Calculations on Ni15Mn4V (space group P4/mmm) with r2SCAN+SOC yield an orbital moments (spins along c, V) of -0.004 μB and an orbital moments (spins along a, V) of -0.002 μB. Calculations on AlPd2Hf2 (space group P4/mbm) with r²SCAN yield a resistivity times mean free path along worst axis of 29.6 ×10⁻¹⁶ Ω m².